Calculated properties

crystal, symmetry, theory, remark, mixing energy relative to HfS3 and ZrS3 in the P21/m structure [meV/atom]
HfS6Zr, "Pm, #6", r²SCAN, doubtful: it includes the strain energy of another functional's geometry, 1.493